SnSi5 (P3m1), (11-20) surface, 8.0 Å film, hydrogen-capped by revTPSS => calculated energy band gap 1.19 eV
ordered Sc0.5Al0.5N (P4/mmm) by HSE06 => calculated largest spacing between adjacent energy levels near the Fermi level 1.824 eV, calculated HOMO-LUMO gap 1.824 eV
cuprite-type Ag2O, (111) surface, 8.1 Å film by r2SCAN => surface energy σ 0.66 J m⁻²
AgCa (Cmcm), (001) surface, 4.6 Å film by r2SCAN => calculated energy band gap 0.00 eV
B2 ZnCu, (110) surface, 10.5 Å film by PBEsol+D3(BJ) => work function Φ 4.73 eV
IrTiO4, (100)-oriented slab, about 10 Å thick ({110} on the underlying tetragonal axes), with S for the outermost O by vdW-DF-C09 => work function Φ 6.22 eV
ZnMnOS (P3m1), (11-20) surface, 7.3 Å film by LDA+U => largest local spin magnetic moment μ_spin 4.552 μB
YbTe (Fm-3m), (001) surface, 15.6 Å film by PBEsol => surface energy σ 0.45 J m⁻²
zinc-blende BP (F-43m), (110) surface, 11.3 Å film by PBEsol+D3(BJ) => electron affinity χ 5.43 eV
NbNa2SbO6 (R3) by PBE => static k value 11.8
MnBi2Se2Te2 (P1), neutral Te interstitial, 28-atom cell, from the pure elements by LDA (remark: doubtful: it includes the strain energy of another functional's geometry) => formation enthalpy 0.95 eV
SnHfSi2O8 (P1) by PBE => electron effective mass 0.98 mₑ
Al2NP (P3m1), (11-20) surface, 5.2 Å film by PBEsol => surface energy σ 0.80 J m⁻²
Pt3Se2S4, sheet by HSE06@PBE => ionisation energy 6.59 eV
TaNbC2 (P-6m2) by LDA => D(E) averaged from about 0.4 eV below to about 0.4 eV above EF 0.382 states/eV per atom
B2 MgLu (Pm-3m) by PBEsol => D(E) averaged from about 0.4 eV below to about 0.4 eV above EF 0.966 states/eV per atom
AsPS3 (P21/c), sheet, 2 layers by r2SCAN+D4 => electron affinity χ 3.84 eV
Pb5Se4Te (C2/m), (110) surface, 8.2 Å film by PBE => electron affinity χ 3.66 eV
TiSiC2 (P6_3mc), neutral C vacancy defect (Vac_{C}) (next to 3 Si and 1 Ti), 32-atom cell by LDA (remark: doubtful: the moment doesn't fit the electron count, so bands are partly filled on this k-mesh) => total magnetic moment per cell 0.625 μB, largest local spin magnetic moment μ_spin 0.148 μB
Hf2S (P6_3/mmc), (10-10) surface, 8.7 Å film by PBE => D(E) averaged from about 0.2 eV below to about 0.2 eV above EF 0.861 states/eV per atom
ordered In0.5Al0.5N (P3m1), neutral In vacancy defect (Vac_{In}), 36-atom cell by r2SCAN => mean outward NN displacement Δr around the defect 0.040 Å, maximum displacement of a host atom from its unrelaxed position 0.217 Å
Ti3CN2 (Immm), neutral Ti vacancy defect (Vac_{Ti}) (site 1 of 2), 30-atom cell, from the pure elements by SevenNet-l3i5 (machine-learned potential) => formation enthalpy 4.89 eV
Zr2CsAs2 (I4/mmm), (100) surface, 9.1 Å film by PET-OMAD-S (machine-learned potential) => surface energy σ 0.96 J m⁻²
half-Heusler CdLiAs (F-43m), (110) surface, 8.9 Å film by PBEsol+D3(BJ) => calculated energy band gap 0.48 eV